Simulation summary

HSE predicts that an O vacancy with added N near the interface of amorphous Al2O3 on amorphous InGaZnO4 (2.0 Å into the amorphous Al2O3 from interface 1) (remark: one site in one model; one charge is only metastable; the defect moves or rebonds away from this site; includes a wider rearrangement of the stack; an unsure charge correction; this method missed its lab check) has a (+4/+3) charge transition level above the VBM of amorphous InGaZnO4 of 2.71 eV.

r²SCAN gives O vacancy with added S near the amorphous SiO2/amorphous InGaZnO4 interface (3.3 Å into the amorphous InGaZnO4 from interface 1) (remark: one site in one model; one charge is only metastable; the glass itself may hold the carrier; the same calculation in HSE06 missed its lab check) a (+2/+1) charge transition level above the VBM of amorphous InGaZnO4 of 1.66 eV.